Computed values

HfTi₂Fe₆Sn₃ (space group No. 71) by HISS → mixing energy relative to TiFe₂Sn and HfFe₂Sn in the Fm3̄m structure 10.91 meV per atom